DFT results

Li1 O2 Rh1 (space group R3̄m) / GGA-PBE / conduction-band effective mass 0.68 m_e
Mg2 N2 Sr1 (space group P3̄m1), +1.6% biaxial strain in the (0001) plane / DFT-LDA (remark: doubtful) / conduction-band effective mass 0.51 m_e
2H-tin(IV) sulfide, +1% biaxial strain in the (0001) plane / PBE+D3(BJ) / conduction-band effective mass 0.38 m_e
zinc-blende BP (space group F-43m), at 6 GPa / GFN1-xTB (tight binding) / conduction-band effective mass 0.51 m_e; vs experiment: BP (zincblende, F-43m) at ambient pressure: electron mass 0.67 m_e (300 K)